{"compound": "AsOF", "space_group": "P21/c", "system": "Ge substituting for As, 1 in 8", "method": "r2SCAN+D3(BJ)", "total magnetization of the cell [Bohr magnetons]": 1, "maximum local spin moment [Bohr magnetons]": 0.166}